Simulation summary

| formula | system | functional | remark | average ICOHP of intact back bonds to F and O after modification, for surface Ga bonded to 1 added F [eV] |
|---|---|---|---|---|
| restructured fluorinated β-phase Ga2O3(010) slab with bridging and terminal F, 0.7 O per square nanometre each swapped for 2 F | cell area 1.37 nm² | r2SCAN+rVV10 | a rebuilt layer, which a real surface needn't reach; from a provisional projection | -5.11 |